Pd<sub>3</sub>Cd (space group No. 25) / HSEsol+SOC / theoretical E<sub>gap</sub> 0.00 eV